First-principles data

Crystal & Symmetry & Case & Method & Result \\
\hline
GeSi$_{3}$C$_{4}$ & P3m1, No. 156 & +0.75% biaxial strain in the (0001) plane & GW (G0W0 from PBEsol) & computed electronic band gap 2.78 eV \\
RbCsAu$_{6}$S$_{4}$ & Cm, No. 8 & - & PBE & electron effective mass m* 0.37 m0 \\
MoSeTe & P$\bar{6}$m2, No. 187 & +1.5% uniaxial strain along [1-100] & PBE+D3(BJ) & mean strain normal to the load axis -0.274 % \\
W$_{3}$SeO$_{12}$ & Pmm2, No. 25 & - & r²SCAN & electron effective mass m* 0.59 m0 \\